DFT results

r2SCAN gives a neutral Cu-on-Al antisite (next to 3 Cu) in Y3CuAl3 [P-1] (28-atom cell, from the pure elements) a formation energy of 0.87 eV.
PBEsol gives a neutral copper-on-molybdenum antisite in Ti$_4$MoCu$_3$ [P4/mmm] (32-atom cell, μ$_i$ = μ$_i$(pure element)) a formation energy of 0.18 eV.
r2SCAN gives a neutral germanium-on-iron antisite in YFeGe$_2$ [R-3m] (32-atom cell, μ$_i$ = μ$_i$(pure element)) (remark: not the ground state) a formation energy of 1.31 eV.
r2SCAN gives a neutral As vacancy (site 1 of 5) in Ga6Al2P3As5 [Pm] (32-atom cell, from the pure elements) a formation energy of 3.55 eV.
PBEsol predicts that a neutral yttrium monovacancy in MgY$_2$Sn$_9$ [P4/mmm] (24-atom cell, μ$_i$ = μ$_i$(pure element)) has a formation energy of 2.18 eV.
N12 gives a neutral mercury monovacancy (site 1 of 5) in MgHg$_5$SeTe$_5$ [P1] (36-atom cell, μ$_i$ = μ$_i$(pure element)) (remark: doubtful: it includes the strain energy of another functional's geometry) a formation energy of 1.74 eV.
PBEsol gives a neutral Ge vacancy in EuAu2Ge2 [I4/mmm] (25-atom cell, from the pure elements) a formation energy of 1.11 eV.
HSE06 gives a neutral silver monovacancy (next to 3 Ag and 3 Te) in Ag$_8$SeTe$_3$ [P1] (24-atom cell, μ$_i$ = μ$_i$(pure element)) (remark: doubtful: it includes the strain energy of another functional's geometry) a formation energy of 0.72 eV.